Calculated properties

otherwise hydrogen-terminated Ge(001) 2x1 surface, reaction BCl2* + H* → BCl* + HCl(g) (elimination from an adsorbed fragment; the group's Cl leaves with the other site's H, and its B atom bonds to that site) at the two atoms of one dimer (Ge-BCl2 and Ge-H), 2.56 nm² surface cell; transition-state theory on r2SCAN+rVV10 (remark: not checked against measurements); log10 of the rate constant of crossing the barrier in s⁻¹ (300 °C) -7.0; log10 of the rate constant of crossing the barrier in s⁻¹ (400 °C) -3.9; log10 of the rate constant of crossing the barrier in s⁻¹ (500 °C) -1.7